Calculated properties

[DFT-PBEsol] Mn7P4 (space group P-6m2): net magnetization = 1.1 μ_B/atom